compound & symmetry & case & theory & remark & result \\
\hline
Cs2 F4 V1 & I4/mmm, No. 139 & substitutional chlorine on the fluorine site (next to 1 V), 1 in 20 & HSE06 hybrid DFT & not the ground state & computed widest gap near the Fermi level 3.153 eV; computed gap between filled and empty levels 3.153 eV; net spin moment of the cell 15 μB; largest spin moment on one atom 2.437 μB \\
C2 Ni1 O4 & P21/c, No. 14 & neutral vacancy on the nickel sublattice, 28-atom cell & DD-RSH-CAM & not the ground state & computed widest gap near the Fermi level 3.475 eV; net spin moment of the cell 4 μB; largest spin moment on one atom 1.811 μB \\
As1 Hf1 Sb1 Zr1 & P-3m1, No. 164 & neutral interstitial antimony, 32-atom cell & SOGGA11 & - & density of states within about 0.4 eV of the Fermi level 0.406 states/eV per atom \\
Ag3 Ga2 Sr1 & C2/m, No. 12 & - & r2SCAN meta-GGA & - & energy of formation -0.2 eV/atom \\
hexagonal GaTe & P63/mmc, No. 194 & substitutional copper on the tellurium site, 1 in 16 & HSE06+D3(BJ) & - & substitution energy 3.2 eV \\
RbIrPoO6 & P312 & (11-20) surface, 5.5 Å film & r2SCAN meta-GGA & - & ionization energy 5.9 eV \\
Al1 Ni8 Zr3 & Cm, No. 8 & - & optPBE-vdW & - & density of states within about 0.4 eV of the Fermi level 0.802 states/eV per atom \\
H1 I1 Sr1 & - & substitutional selenium on the iodine site in a sheet, 1 in 8 & r2SCAN+rVV10 & - & substitution energy 2.1 eV \\
Fe2 Ge1 & P-62m, No. 189 & (10-10) surface, 22.8 Å film & r2SCAN meta-GGA & - & density of states within about 0.2 eV of the Fermi level 0.498 states/eV per atom; spin polarisation near the Fermi level -44.07 %; largest spin moment on one atom 2.902 μB \\
Co1 Fe1 Mn2 N4 & I-4, No. 82 & substitutional copper on the cobalt site, 1 in 4 & r2SCAN meta-GGA & - & lattice constant a 4.224 Å; lattice constant c 8.482 Å; mean distance from the doped site to its 4 nearest neighbours 1.973 Å; change in volume per atom 0.910 % \\
VRh5 & Cmmm & - & r2SCAN meta-GGA & - & volume 14 Å³/atom \\
BaRh2Zn & R-3m & (11-20) surface, 11.1 Å film & HSE06 hybrid DFT & - & computed band gap 0.0 eV \\
Al1 N8 Sc7 & P2/m, No. 10 & neutral vacancy on the scandium sublattice (site 1 of 5), 32-atom cell & DFT (PBEsol) & - & computed widest gap near the Fermi level 0.347 eV; computed gap between filled and empty levels 0.000 eV \\
Bi3 S2 Sb1 Se4 & Pm, No. 6 & - & r2SCAN+D3(BJ) & - & energy of formation -0.4 eV/atom \\
Al6 As3 Ga1 P4 & R3m, No. 160 & - & DFT (PBEsol) & - & computed widest gap near the Fermi level 1.244 eV; computed gap between filled and empty levels 1.244 eV \\
Cd1 Mg3 O8 Sn2 & C2/m, No. 12 & substitutional antimony on the tin site, 1 in 4 & r2SCAN meta-GGA & doubtful & substitution energy 2.2 eV \\
In2 Pt3 & P63/mmc, No. 194 & substitutional beryllium on the platinum site, 1 in 24 & HISS & - & density of states within about 0.4 eV of the Fermi level 0.181 states/eV per atom \\
Ag1 Mg1 Sr1 & Pnma, No. 62 & (100) surface, 7.7 Å film & HSEsol & doubtful & density of states within about 0.2 eV of the Fermi level 0.444 states/eV per atom \\
Be1 Se3 Zn2 & P3m1, No. 156 & - & PBE0+SOC & - & volume 21 Å³/atom \\
Al2 Cl1 I1 Te2 & Cm, No. 8 & substitutional mercury on the aluminum site (next to 1 Cl), 1 in 12 & HSE06+D3(BJ) & doubtful: it includes the strain energy of another functional's geometry & substitution energy 2.8 eV \\
Al1 Ga1 Mn4 & Cmmm, No. 65 & (100) surface, 7.8 Å film & HSE06 hybrid DFT & doubtful & work function 4.5 eV \\
Co3PdNi3 & I4mm & - & EAM (force field) & - & elastic constant C44 99.68 GPa; Poisson's ratio (Hill average) 0.333; longitudinal speed of sound in a polycrystal 5.225 km/s; transverse speed of sound in a polycrystal 2.615 km/s; elastic Debye temperature 385.2 K \\
Ru7Ir5 & P3m1 & Co substituting for Ru (site 4 of 7), 14.3% Co & DFT (PBEsol) & - & density of states within about 0.4 eV of the Fermi level 0.942 states/eV per atom; spin polarisation near the Fermi level 0.99 %; net spin moment of the cell 1.061 μB; largest spin moment on one atom 1.108 μB \\
InSbTe2 & P21/m & sheet, 2 layers & rVV10 & - & cleavage energy 0.5 J/m2 \\
Sc2Cu2In & P4/mbm & (101) surface, 12.3 Å film & BEEF-vdW & - & density of states within about 0.2 eV of the Fermi level 0.856 states/eV per atom \\
AlVNb2O8 & Cm & - & r2SCAN meta-GGA & - & volume 12 Å³/atom \\
Au1 Ba2 P1 & - & thin film exposing the (110) face, about 8 Å thick (on the ordered crystal's own axes), with Sb for the outermost P & HSE06 hybrid DFT & - & electron affinity 2.7 eV \\
Al2 La1 Sc1 & P4/mmm, No. 123 & (110) surface, 12.5 Å film & r2SCAN+SOC & - & work function 3.3 eV \\
Mg1 Mo1 O4 & C2/c, No. 15 & nanosheet, 2 layers & HISS & - & electron affinity 4.4 eV \\
KScS2 & R-3m & (11-20) surface, 5.7 Å film & HISS & - & electron affinity 2.2 eV \\
Au3 Bi1 Mg2 & P4/mmm, No. 123 & (110) surface, 4.7 Å film & HSE12s & doubtful & density of states within about 0.2 eV of the Fermi level 0.483 states/eV per atom \\
Ge1 Rh2 Si1 Sr2 & P4mm, No. 99 & neutral interstitial silicon, 24-atom cell & DFT (PBEsol) & - & density of states within about 0.4 eV of the Fermi level 0.451 states/eV per atom \\